* α-Cr2O3: spin-polarised G0W0 from HSE06 (with PBE+U's spin-orbit coupling added) splitting of the conduction edge between the spins by G0W0 from HSE06 with spin-orbit coupling 0.00 eV, band gap by G0W0 from HSE06 with spin-orbit coupling 4.88 eV, margin from the conduction edge up to the lowest empty d level by G0W0 from HSE06 with spin-orbit coupling 0.00 eV
* layered LiCrO2 [R-3m]: spin-polarised G0W0 from HSE06 (with PBE+U's spin-orbit coupling added) splitting of the conduction edge between the spins by G0W0 from HSE06 with spin-orbit coupling 0.00 eV, band gap by G0W0 from HSE06 with spin-orbit coupling 5.63 eV, margin from the conduction edge up to the lowest empty d level by G0W0 from HSE06 with spin-orbit coupling 0.00 eV